Simulation summary

Task: estimate the PBEsol result for Ba2ZrSnN4 (I-4).
Answer: static k value 18

Q: What does PBEsol give for BaGeS2 (Pm) (remark: doubtful)?
A: The static k value is 22.

Q: What does PBEsol give for MgLa2SiO6 (I4/m)?
A: The static k value is 25.

Task: estimate the PBEsol result for Ba2GaTaO6 (Fm-3m) (on the lattice of Ba2InTaO6) (remark: doubtful: two programs disagree under PBEsol).
Answer: static k value 101

Q: What does PBEsol give for ordered Rb0.5K0.5MgAs (P4mm) (remark: doubtful)?
A: The static k value is 12.

Q: What does PBEsol give for Mg2ZnO3 (Immm)?
A: The static k value is 14.

Q: What does PBEsol give for Pb4CdSTe4 (R-3m) (remark: doubtful)?
A: The static k value is 130.

Task: estimate the PBEsol result for NaBeP (P-6m2).
Answer: static k value 11